Computed values

Formula  Method  Remark  d_min(adatom–Ag) at the lowest-energy adsorption site [Å]  Height h at the preferred adsorption site, above the top atom of the clean surface [Å]  Bader charge q in the most favorable site [e]  Magnitude of the adatom's Hirshfeld magnetic moment (spin only) at the lowest-energy site [Bohr magnetons]
single W adatom on a pseudomorphic Ag bilayer on W(110)  r2SCAN+rVV10  a lower site may have been missed; the adatom is metastable, as it's lower once it enters or rearranges the surface; the added element's arrangement is assumed  2.77  2.03  0.27  4.10